Simulation summary

compound & space group & theory & remark & magnetic moment [Bohr magnetons per atom] & experiment \\
\hline
Heusler NbCo2Al & Fm-3m & LDA & - & 0.45 & saturation moment per atom = 0.338 μB (L2_1) \\
Al2ZnPdEu & Fmm2 & PBEsol & - & 1.37 & - \\
Cu2Ni4FeMnN2 & I4/mmm & LDA & not the ground state & 0.65 & - \\
Ga2Ir6YGd3 & R3m & HSE06 & - & 1.77 & - \\
TiW2Co & Imm2 & r2SCAN & - & 0.40 & - \\
NiC2N2SeS & Cm & AM05+U+SOC & - & 0.28 & - \\
InCu2O4 & I41/a & HSE06 & - & 0.14 & - \\
Sc2MnIr2Sn & P-3m1 & HSE06 & - & 0.76 & - \\